DFT results

We ran r2SCAN+rVV10 with HSE06 band edges on interstitial S in GeSeS (space group P21/c) (in the growth that favours it most) and found that its formation energy with Fermi level in mid gap is 0.75 eV.
We ran r2SCAN with HSE06 band edges on interstitial Te in Bi2Te2O5(TeO3)2 (space group P21/c) and found that its unpaired electrons (charge +4) is 0.00, its unpaired electrons (charge +2) is 0.00, its unpaired electrons (charge 0) is 0.00, its unpaired electrons (charge -1) is 1 and its unpaired electrons (charge -2) is 0.00.
When Ga in dilute solid solution in NiSi (space group Pmmn) is calculated with DFT-r2SCAN (remark: it replaces Si), the heat of solution at saturation is 0.24 eV and the change of volume is 2.2 Å³ per solute atom.
We ran DFT-HSE06 on the point defect Cu_Ag in CuAg₂AsO₄ (space group P1) (site 1a at 0 0 0) and found that its transition level above valence band (+1/0) is 0.63 eV and its transition level below conduction band (+1/0) is 0.46 eV.
When a random alloy of BaPtGe1.5Si1.5 (space group I4mm) is calculated with DFT-r2SCAN, the mixing energy is 3.2 meV/atom, the interaction parameter is 0.022 eV per shared site, the density is 7.76 g/cm³ and the volume above Vegard's law is 0.0 %.
We ran r2SCAN+rVV10 on AgCu3In4Te8 (space group P1) and found that its energy of formation is -0.3 eV per atom.
When the point defect S_B in Hg₂AgBS₄ (space group Pmn2₁) is calculated with r2SCAN with HSE06 band edges (remark: further charges may be stable), the zero phonon line (hole capture at charge 0) is 0.91 eV, the relaxation energy (hole capture at charge 0) is 0.42 eV, the mean phonon energy (hole capture at charge 0) is 19 meV, the classical barrier to nonradiative capture (hole capture at charge 0) is 0.14 eV, the emission peak if radiative (hole capture at charge 0) is 0.49 eV and the emission width at 300 K (hole capture at charge 0) is 0.36 eV.
When the point defect V_Cu in Cu₂SiTe₃ (space group Cc) (site 4a at 0.01 0.25 0.5, in the growth that favours it most) is calculated with r2SCAN+rVV10 with HSE06 band edges, the formation energy with Fermi level at valence band top (charge 0) is 0.25 eV and the formation energy with Fermi level at valence band top (charge -1) is 0.28 eV.
When F_O–Zr_Ga in beta-Ga₂O₃ is calculated with DFT-HSE06, the binding energy (positive if they attract) (Fermi level at the host's own trapped hole's level) is -0.60 eV, the binding energy (positive if they attract) (Fermi level at mid-gap) is -0.60 eV, the binding energy (positive if they attract) (Fermi level at the conduction band's bottom) is -0.60 eV and the binding energy (positive if they attract) (between neutral defects) is -0.60 eV.
When the (103) surface of Sc4BBi2 (space group I4/mmm) (ending in half a plane of Sc over Sc and Bi) is calculated with DFT-r2SCAN, the tensile surface stress averaged over directions is 0.4 N/m.
When the point defect S_F in tilasite (CaMgAsO₄F) is calculated with DFT-HSE06 (remark: further charges may be stable), the transition level above valence band (+3/+1) is 2.52 eV, the transition level below conduction band (+3/+1) is 3.80 eV, the transition level above valence band (+1/0) is 3.27 eV, the transition level below conduction band (+1/0) is 3.04 eV, the transition level above valence band (0/-1) is 3.59 eV and the transition level below conduction band (0/-1) is 2.73 eV.
We ran DFT-r2SCAN on a random substitutional alloy of Y₀.₆₅In₀.₃₅TaO₄ (space group P2/c) and found that its energy of formation is -3.2 eV per atom.
We ran r2SCAN with HSE06 band edges on the point defect Mgᵢ in Mg₆Se₅S (space group C2/m) (remark: further charges may be stable) and found that its emission width at 300 K (hole capture at charge +1) is 0.46 eV.
When PdNiS₄ (space group C2/c) is calculated with r2SCAN+rVV10, the exfoliation energy is 24.3 meV/Å², the exfoliation energy is 122 meV/atom, the layer ionisation energy is 5.52 eV and the layer electron affinity is 5.06 eV.
When ThCr2Si2-type Co₂SrP₂ (001) (space group I4/mmm) (half a plane of Sr termination above P) is calculated with DFT-r2SCAN, the work function is 1.8 eV.
When CuSe₂ (101) (space group Pnnm) (Se termination above Cu) is calculated with DFT-r2SCAN, the work function is 5.2 eV.
We ran r2SCAN+rVV10 with HSE06 band edges on the point defect V_Rb in Rb₄Th₂P₆Se₁₈ (space group P1̄) (site 2i at 0.3 0.83 0.65) (remark: further charges may be stable) and found that its zero phonon line (electron capture at charge 0) is 1.73 eV, its relaxation energy (electron capture at charge 0) is 0.57 eV, its mean phonon energy (electron capture at charge 0) is 27 meV, its lower bound on the Huang Rhys factor (electron capture at charge 0) is 21.1, its classical barrier to nonradiative capture (electron capture at charge 0) is 0.59 eV and its emission peak if radiative (electron capture at charge 0) is 1.16 eV.
We ran DFT-r2SCAN on the (100) surface of Na3In(PO4)2 (space group C2/m) (ending in half a plane of O over Na, from the bulk band edges) and found that its ionization potential is 7.3 eV.
When the point defect Sn_In in InScAg₂O₄ (space group P3̄m1) is calculated with DFT-HSE06, the transition level above valence band (+1/0) is 2.13 eV and the transition level below conduction band (+1/0) is 0.05 eV.
When the point defect Ag_Sc in 3R-ScAgO₂ is calculated with r2SCAN with HSE06 band edges, the unpaired electrons (charge +2) is 0.00, the unpaired electrons (charge +1) is 1, the unpaired electrons (charge -1) is 1 and the unpaired electrons (charge -2) is 0.00.
We ran DFT-r2SCAN on Pt₃B₂ (101̄1) (space group R3̄c) (Pt termination above B) and found that its surface energy is 1.9 J/m².
When the point defect S_F in ordered Ga₀.₅Al₀.₅F₃ (space group R3̄) (in the growth that favours it most) is calculated with r2SCAN with HSE06 band edges (remark: further charges may be stable), the formation energy with Fermi level at valence band top (charge +3) is -6.26 eV, the formation energy with Fermi level at valence band top (charge +2) is -3.09 eV, the formation energy with Fermi level at valence band top (charge +1) is -0.66 eV, the formation energy with Fermi level at valence band top (charge 0) is 3.08 eV and the formation energy with Fermi level at valence band top (charge -1) is 9.12 eV.
When the point defect V_N in BeZnSi₂N₄ (space group I4̄) is calculated with DFT-HSE06 (remark: further charges may be stable), the transition level above valence band (+3/+1) is 0.60 eV, the transition level below conduction band (+3/+1) is 4.18 eV, the transition level above valence band (+1/0) is 3.69 eV, the transition level below conduction band (+1/0) is 1.10 eV, the transition level above valence band (0/-1) is 4.35 eV and the transition level below conduction band (0/-1) is 0.43 eV.
We ran DFT-r2SCAN on the (100) surface of Pr2Ni2Cd (space group P4/mbm) (ending in half a plane of Cd over Ni) and found that its outer atoms move out from slab middle (Cd) is -0.18 Å.
When the point defect Mg_Bi in Bi₅O₁₀N (space group P2₁/c) (site 4e at 0.3 0.56 0.41) is calculated with r2SCAN with HSE06 band edges (remark: further charges may be stable), the transition level above valence band (0/-1) is 0.90 eV and the transition level below conduction band (0/-1) is 3.01 eV.
When the point defect Al_Si in Ta₆Sr₃Si₄O₂₆ (space group P6̄2m) is calculated with r2SCAN with HSE06 band edges (remark: further charges may be stable), the zero phonon line (electron capture at charge 0) is 3.50 eV, the relaxation energy (electron capture at charge 0) is 1.61 eV, the mean phonon energy (electron capture at charge 0) is 57 meV, the lower bound on the Huang Rhys factor (electron capture at charge 0) is 28.0, the classical barrier to nonradiative capture (electron capture at charge 0) is 0.56 eV and the emission peak if radiative (electron capture at charge 0) is 1.89 eV.
We ran r2SCAN+rVV10 with HSE06 band edges on ordered Hg₀.₅Cd₀.₅S (space group Pmn2₁) and found that its p type limit above valence band is -0.12 eV and its n type limit below conduction band is -0.60 eV.
When ordered PbZr₀.₂₅Ti₀.₇₅O₃ (310) (space group I4mm) (half a plane of O termination above Pb, from the bulk band edges) is calculated with DFT-HSE06, the electron affinity is 2.5 eV.
We ran DFT-r2SCAN on Hf_Al–Si_Al in sapphire (Al₂O₃) and found that its lowest energy found relative to the nearest pair (charge +2, 3.85 Å apart) is 0.01 eV.
We ran r2SCAN with HSE06 band edges on the point defect Ta_W in WBaO₄-II (site 4e at 0.01 0.16 0.42) (remark: further charges may be stable) and found that its unpaired electrons (charge +2) is 1, its unpaired electrons (charge +1) is 0.00 and its unpaired electrons (charge -1) is 0.00.
We ran DFT-r2SCAN on Ga₅PtU (001) (space group P4/mmm) (half a plane of Pt termination above 2 Ga) and found that its tensile surface stress averaged over directions is 0.4 N/m.
When the point defect Sm_La in α-La₂S₃ (site 4c at 0.26 0.25 0.96, in the growth that favours it most) is calculated with r2SCAN+rVV10 with HSE06 band edges, the formation energy with Fermi level in mid gap is 0.07 eV.